Calculated properties

reduced-density amorphous InGaZnO4 (ρ = 5.53 g cm⁻³), O atom (bonded to 1 In, 1 Ga and 1 Zn; to 1 In, 1 Ga and 2 Zn without the defect; 2.80 Å from the defect) at an O vacancy (charge 0; the missing O was bonded to 2 In and 1 Ga; nearest metals In at 1.5 Å, In at 2.0 Å, Ga at 2.9 Å, Ga at 3.2 Å and In at 3.2 Å) by r2SCAN (remark: such values missed their lab check; a learned potential made the glass) → nuclear quadrupole coupling constant C_Q of ¹⁷O 5.26 MHz, EFG tensor asymmetry 0.17
gaseous SnFBr2⁺, singlet, cation of: dibromofluorotin by ωB97X-D3(BJ) → harmonic vibrational frequency of mode 1 of 6 (ascending order) 71 cm^-1, harmonic vibrational frequency of mode 2 of 6 (ascending order) 109 cm^-1, harmonic vibrational frequency of mode 3 of 6 (ascending order) 140 cm^-1, harmonic vibrational frequency of mode 4 of 6 (ascending order) 277 cm^-1, harmonic vibrational frequency of mode 5 of 6 (ascending order) 366 cm^-1, harmonic vibrational frequency of mode 6 of 6 (ascending order) 711 cm^-1
monoclinic HfO2 in P21/c, Ru on Hf's site, net spin 1 μB at charge -3 and 0 μB at charge -4, in a metastable form at charge -3 by HISS (remark: one charge is never the lowest (negative U); a lower electronic state was found; such values missed their lab check) → Franck-Condon photoionization energy for electron release from charge -4 2.79 eV
ZrO2:(Al,Ta) in the polar Pca2₁ phase, on 12.5% and 12.5% of cation sites respectively, fully relaxed at zero stress, one Zr24Al4Ta4O64 special quasirandom structure, uniform switching path that exchanges the polar and spacer layers by r2SCAN (remark: the same calculation in r2SCAN+rVV10 missed its lab check; real films switch at far lower fields) → forward-switching intrinsic Ec, from the steepest gradient of the energy–polarization path 3.7 MV/cm, Ec (intrinsic, max. path slope, backward) 3.0 MV/cm
gas-phase ion-pair formation e⁻ + Ge(OMe)3 → Ge(OMe)2⁻ + OCH3⁺ (rearranged) + e⁻ by PBE0-D3(BJ)//ωB97X-D3(BJ) (remark: not checked against measurements) → thermochemical onset at 0 K 8.49 eV
quartz (silicon(IV) oxide) in P3_221, zirconium replacing silicon adjacent to a vacant oxygen site (ZrSi–VO), charge -1, spin 1/2, about C1 symmetry, nucleus: O with 1 Si at 1.58 Å and 1 Zr at 2.01 Å, 2.01 Å from the atom with the most spin by r²SCAN on HSE06 geometries (remark: in a test radical the isotropic part was over 25% off the all-electron value) → a_iso(¹⁷O) -6.53 MHz, ¹⁷O anisotropic hfi parameter (A∥ − a)/2 -4.68 MHz
monoclinic zirconium(IV) oxide, oxygen interstitial adjacent to an oxygen interstitial (O_i–O_i), charge +2, C1 symmetry, local vibrational mode: the highest of 2, mainly a stretch of O-O by r2SCAN (remark: its lab check passed, but had no case like this) → harmonic vibrational frequency 896 cm^-1, vibrational frequency in the harmonic approximation with both oxygen atoms of the defect as oxygen-18 rather than oxygen-16 871 cm^-1, harmonic wavenumber ν̃ with oxygen-18 substituted for one oxygen-16 atom at a distance of 1.48 Å from the defect's oxygen 871 cm^-1
Si-site Mn at the Σ11 symmetric tilt grain boundary with (113) boundary plane and [1-10] tilt axis in fluorite CoSi2, 1 solute atom per 0.94 nm² by PBEsol (remark: not checked against measurements; the fracture surfaces are metastable) → Δ(2γ_int) per solute atom in the Rice-Wang model, solute in the as-cleaved position (negative = embrittling) 0.39 eV
RuAl in Pm-3m, randomly placed Mo atoms on Al sites, 11.8 per 100 lattice sites, or 24% of the Al sites by PBEsol → RMS atomic displacement from lattice sites 0.04 angstrom, largest principal strain against the perfect crystal at equal volume (in any cell, uncertain by up to 2 points) 0.1 %
gas-phase reaction [Ti(iPr)4]2 → 2 Ti(iPr)4 by r²SCAN-D4//PBE0-D3(BJ) (remark: not checked against measurements; the dimer is a loose pair) → dissociation enthalpy ΔH at 298 K 18.8 kJ/mol
α-Al2O3(1-102) after hydroxylation, with 4.1 OH/nm² in terminal and 4.1 OH/nm² in bridging positions, surface O atom (bonded to H and Al, and to Hf of the adsorbate; 0.1 Å above the adsorbate-free surface's top heavy atom; one of 2 alike) beside the adsorbed product of the step O-H* + HfCl4 → O-HfCl3* + HCl, surface coverage 0.82 nm⁻² by r²SCAN+rVV10 (remark: the product may have lower forms) → O-H bond distance 0.97 angstrom, O-Al bond distance 1.86 angstrom, d(O–Hf_ads) 2.11 angstrom
clean Ru(0001), trichloro(cyclopentadienyl)hafnium adsorbed on a full inhibitor layer of acetic acid (bound by AcOH → C2H3O2* + ½ H2; 7.6 per nm²), 1.57 nm² periodic slab model by optB88-vdW//r²SCAN+rVV10 (remark: not checked against measurements) → non-dissociative adsorption energy (negative if bound) -0.56 eV
isolated Rb⁰–Rh⁰ atom pair, lowest-lying electronic state obtained by scalar-relativistic r²SCAN → highest occupied molecular orbital (HOMO) energy at r = 0.3 Å -1.34 eV, highest occupied molecular orbital (HOMO) energy at r = 0.35 Å -2.31 eV, highest occupied molecular orbital (HOMO) energy at r = 0.4 Å -1.25 eV, highest occupied molecular orbital (HOMO) energy at r = 0.45 Å -2.84 eV, highest occupied molecular orbital (HOMO) energy at r = 0.5 Å -3.13 eV, highest occupied molecular orbital (HOMO) energy at r = 0.6 Å -3.26 eV
Ta(NMe2)5 adsorbed on bare β-Ga2O3(010), adsorbed as the whole molecule, 0.73 per square nanometre by r²SCAN+rVV10 (remark: partly dissociated, with a bond stretched by over 18%; the surface is metastable, as it has a lower form; at best metastable, as a reacted form is lower in r2SCAN+rVV10) → closest bonding distance of adsorbate Ta to surface O 2.08 angstrom, closest bonding distance of adsorbate N to surface Ga 1.95 angstrom, largest-magnitude change in Ta-N bond length on adsorption (signed) 0.483 angstrom, largest-magnitude change in C-N bond length on adsorption (signed) 0.045 angstrom, largest-magnitude change in C-H bond length on adsorption (signed) -0.018 angstrom
gas-phase InF⁺ production via e⁻ + InF(OH) → InF⁺ + OH + 2e⁻ by r²SCAN-D4//ωB97X-D3(BJ) (remark: not checked against measurements) → thermochemical onset at 0 K 11.51 eV
H-passivated 4H-SiC(0001) with one H atom per top-layer Si, reaction Si-H* + Hf(NMe2)4 → Si-Hf(NMe2)3* + HNMe2 (Hf(NMe2)4 = tetrakis(dimethylamido)hafnium), 0.98 nm² periodic slab model by r²SCAN+rVV10 (remark: this method missed its lab check on barriers; from a constrained structure, not a true saddle; on the hexagonally stacked one of this polytype's two terraces) → Ea from the adsorbed state 0.89 eV, transition-state energy referenced to the reactants at infinite separation 0.30 eV
gas-phase ion-pair formation e⁻ + InMe2(OtBu) → InMe2⁺ + OtBu⁻ + e⁻ by PBE0-D3(BJ)//ωB97X-D3(BJ) (remark: not checked against measurements) → thermochemical onset at 0 K 7.43 eV
amorphous Si2N2O with one added In atom, EF halfway between the valence and conduction band edges by PBEsol on r²SCAN geometries (remark: not checked against measurements; a learned potential made the glass) → q of the most stable charge state 1 e
gaseous 1-C4H8, name: 1-butene by binary-encounter-Bethe (BEB) theory on Hartree-Fock orbitals with an ωB97M-V threshold (remark: not checked against measurements) → total electron ionization cross section at 10 eV 0.0511 Å², total electron ionization cross section at 12 eV 0.374 Å², total electron ionization cross section at 15 eV 1.17 Å², total electron ionization cross section at 20 eV 3.30 Å², total electron ionization cross section at 30 eV 6.70 Å², total electron ionization cross section at 50 eV 9.58 Å²
near-interfacial oxygen vacancy in the SiO2/Si(110) system, a-SiO2 side, 0.9 Å from interface 2, site with 2 Si nearest neighbors by r2SCAN (remark: one site in one model; shallow levels aren't counted) → stable charge q for EV ≤ EF ≤ EC of Si 0.00 e
amorphous In-Ga-Zn-O (In:Ga:Zn = 5:1:6), Zn atom (bonded to 4 O; 3.55 Å from the defect) at an O vacancy (charge 0; the missing O was bonded to 2 In and 2 Zn; nearest metals In at 1.4 Å, Zn at 2.2 Å, Zn at 2.6 Å, Zn at 2.6 Å and In at 2.7 Å) by HSE06 on r²SCAN geometries (remark: such values missed their lab check; a learned potential made the glass) → ⁶⁷Zn C_Q 11.6 MHz
a shorted capacitor of wurtzite ZnO (0001) between Pt(111) electrodes, 8 cation planes thick, fcc Pt strained to fit the film, abrupt single-domain model by r²SCAN+rVV10 (remark: not checked against measurements) → minimum in-plane principal strain applied to the electrode to match the film (positive for tension) 0.4 %, first principal strain ε1 of the electrode lattice-matched to the film (tension positive) 0.4 %
gas-phase reaction [Ag(OtBu)]2 → 2 Ag(OtBu) by a collision-limit estimate on PBE0-D3(BJ) (remark: not checked against measurements) → log10 of the upper limit to the high-pressure-limit rate constant (s⁻¹) at 200 °C -0.2, log10 of the upper limit to the high-pressure-limit rate constant (s⁻¹) at 300 °C 3.2, log10 of the upper limit to the high-pressure-limit rate constant (s⁻¹) at 400 °C 5.6
β-Si3N4(0001) with 6.0 OH and 6.0 NH per nm², tetrakis(dimethylamido)hafnium adsorbed on a full inhibitor layer of bis(dimethylamino)dimethylsilane (bound by SiMe2(NMe2)2 + H* → SiC4H12N* + C2H7N; 2.0 per nm²), 1.50 nm² cell, gas at 10 Pa by transition-state theory on optB88-vdW//r²SCAN+rVV10 (remark: not checked against measurements; the slab has a lower form; with estimated vibrations) → log10 of the equilibrium fractional coverage by the intact molecule at 250 °C, ignoring reactions -8.4